We ran transition-state theory on rev-vdW-DF2//r2SCAN+rVV10 on the reaction O-H* + Ru(tmm)(CO)3 → O-Ru(CO)3(tmm·H)* (Ru(tmm)(CO)3 = tricarbonyl(trimethylenemethane)ruthenium) at a full inhibitor layer of benzotriazole (bound by benzotriazole + OH* → C6H4N3* + H2O; 2.1 per nm²) on amorphous SiO2 with 4.1 OH/nm² (1.45 nm² cell, gas at 10 Pa) (remark: not checked against measurements; one patch of a glass that a learned potential made; the product can fall back, so it assumes a further step that takes 1 s; the slab has a lower form; with estimated vibrations) and found that its lg(r_net / s⁻¹) per site, competing pathways excluded, T = 150 °C is -11.2, its lg(r_net / s⁻¹) per site, competing pathways excluded, T = 250 °C is -10.7 and its lg(r_net / s⁻¹) per site, competing pathways excluded, T = 350 °C is -11.2.